We ran TASK on HgMn₃STe₃ (C2) and found that its computed energy gap is 1.19 eV.

When the gallium aluminum phosphide GaAl₂P₃ (P3m1) (+3% uniaxial strain parallel to [0001]) is calculated with PET-OMAD-S+D3(BJ) (machine-learned potential), the directionally averaged lattice thermal conductivity κ_L at 300 K is 40.78 W m-1 K-1, the κ_lat ⊥ c at 300 K is 46.10 W m-1 K-1, the c-axis component of the lattice thermal conductivity tensor at 300 K is 30.14 W m-1 K-1 and the direction-averaged lattice contribution to the thermal conductivity at 300 K with every element isotopically pure is 41.79 W m-1 K-1.

We ran DFT-PBEsol on CrIr₃ intermetallic (Pm3̄m) and found that its total magnetic moment per atom is 0.30 μB/atom.

We ran DFT-PBEsol on Ir₂Ni intermetallic (P3̄m1) and found that its total magnetic moment per atom is 0.03 μB/atom.

We ran DFT-PBEsol on the silver tin fluoride AgSnF₃ (P1) and found that its modulus of rigidity (Hill average) is 8.64 GPa, its E_VRH is 23.90 GPa, its Poisson's ratio (Voigt–Reuss–Hill average) is 0.382, its longitudinal wave speed c_L in a polycrystal is 2.735 km s⁻¹ and its polycrystalline transverse sound velocity is 1.193 km s⁻¹.

When SrYIr₄ intermetallic (F4̄3m) is calculated with PET-MAD-S 1.6 (machine-learned potential), the lowest zone-center optical phonon frequency (negative if imaginary) is 51.77 1/cm.

We ran DFT-HSE06 on Li₂Al intermetallic (Cmcm) (remark: without LO-TO splitting) and found that its top zone-centre optical mode is 403 1/cm.

We ran rVV10+SOC on HI₂La (P6₃/mmc) and found that its computed energy gap is 2.66 eV.

When the barium copper phosphide BaCuP (P6₃/mmc) is calculated with DFT-PBEsol, the incompressibility is 67 GPa.

We ran DFT (LDA) on Ca3Tl3SeS2Cl3 (Cm) and found that its computed energy gap is 2.39 eV.

We ran DFT-r2SCAN on MgCdGa4O8 (F-43m) (remark: doubtful) and found that its directionally averaged hole effective mass (harmonic mean) is 1.133 mₑ.

When ordered In₀.₂₅Ga₀.₇₅Sb₀.₂₅As₀.₇₅ (Pm) is calculated with DFT-PBEsol, the incompressibility is 58 GPa.